CuSc5S8 (No. 216), calculated at 300 K / r2SCAN / median mean free path of heat carriers: 63 nm / median v_g (heat carriers): 2.8 km/s / median heat-carrier lifetime: 19 ps
1T-HfTe2 / r2SCAN+rVV10 / thermal pressure coefficient along the a axis at 300 K: 1.4 MPa/K / b-axis thermal pressure coefficient at 300 K: 1.4 MPa/K / ∂P_c/∂T at constant strain at 300 K: 0.80 MPa/K
CaLaAl3O7 (P21) / r2SCAN (remark: signs depend on the cell's orientation) / second harmonic generation (SHG) coefficient d22: 0.39 pm/V / second harmonic generation (SHG) coefficient d14: -0.32 pm/V / second harmonic generation (SHG) coefficient d23: -0.20 pm/V / second harmonic generation (SHG) coefficient d16: 0.02 pm/V
BiSc2SbO8 (Cmmm) / r2SCAN / ion-clamped dielectric constant: 4.78 / ε_ionic: 10.5 / refractive index: 2.19 / double refraction: 0.214 / reflectivity below the band gap: 0.139 / clamped-ion polarisability: 19.7 Å³ per formula unit
AlSiO3 (No. 162), n-type conduction / HSE06 + SOC / absolute Seebeck coefficient S(T = 900 K) at doping level N = 1e+18 cm⁻³: -878 uV/K / absolute Seebeck coefficient S(T = 900 K) at doping level N = 1e+19 cm⁻³: -679 uV/K / absolute Seebeck coefficient S(T = 900 K) at doping level N = 1e+20 cm⁻³: -481 uV/K / absolute Seebeck coefficient S(T = 900 K) at doping level N = 1e+21 cm⁻³: -284 uV/K
LaI3 (No. 63), n-type conduction / r2SCAN + SOC / absolute Seebeck coefficient S(T = 300 K) at doping level N = 1e+18 cm⁻³: -539 uV/K / absolute Seebeck coefficient S(T = 300 K) at doping level N = 1e+19 cm⁻³: -342 uV/K / absolute Seebeck coefficient S(T = 300 K) at doping level N = 1e+20 cm⁻³: -157 uV/K / absolute Seebeck coefficient S(T = 300 K) at doping level N = 1e+21 cm⁻³: -27 uV/K
SiSeS (No. 46), p-type conduction / HSE06 + SOC / max. power factor/τ (T = 300 K): 12 ×10¹⁰ W/(m K² s) / max. power factor/τ (T = 600 K): 24 ×10¹⁰ W/(m K² s) / max. power factor/τ (T = 900 K): 31 ×10¹⁰ W/(m K² s)
ZnCN2 (No. 122) / r2SCAN (remark: signs depend on the cell's orientation) / piezoelectric charge coefficient d14: -5.9 pC/N / piezoelectric charge coefficient d36: -12.5 pC/N